DFT results

Task: estimate the r2SCAN result for N2TiW (space group P63/mmc).
Answer: formation enthalpy -1.0 eV atom⁻¹

Task: estimate the r2SCAN+rVV10 result for Se4TlZr2 (space group Cmcm).
Answer: bulk modulus B_0 65 GPa

Q: What does r2SCAN give for Cu2GaPd5(312) (space group P4/mmm)?
A: The γ_surf is 1.6 J/m².

Q: What does r2SCAN+rVV10 give for Ir3Mo3Os (space group P63/m)?
A: The crystallographic density D_x is 17.16 g/cm^3, the E_hull (compound itself excluded from the hull) is 126 meV/atom, the cohesive energy is 7.23 eV atom⁻¹ and the DOS at E_F is 0.71 per eV per atom.

Task: estimate the r2SCANh result for Al15As31Ga16Si2 (space group R3m).
Answer: formation enthalpy -0.5 eV atom⁻¹

Task: estimate the r2SCAN result for LaNiSn2 (space group Cmcm).
Answer: modulus of rigidity (G) 39 GPa and modulus of elasticity in tension 101 GPa

Q: What does HSE06 give for AlCrO3 (space group R-3)?
A: The theoretical E_g^dir is 5.37 eV.

Q: What does r2SCAN give for AlPt5Ta(112) (space group P4/mmm)?
A: The γ_surf is 1.9 J/m².

Task: estimate the HSE06, as a correction to r2SCAN result for Ca2ErO6Ta(11-20) (space group R3) (remark: a learned potential puts a cut that couldn't be used 0.35 J/m² lower; 4f levels left out).
Answer: electron affinity χ calculated with HSE06 1.16 eV and ionisation energy calculated with HSE06 7.54 eV

Task: estimate the r2SCAN+rVV10, without spin-orbit coupling, averaged at 300 K, over all directions result for C5Mg3Mn2N10 (space group C2/m).
Answer: ⟨m_h*⟩ 1.52 m_0

Q: What does r2SCAN give for CsGe6Ni10 (space group P4/mmm)?
A: The bulk modulus B_0 is 37 GPa.

Q: What does r2SCAN give for the (001) surface of CaNiGa (space group P4/nmm) (no spin)?
A: The work function Φ is 2.2 eV.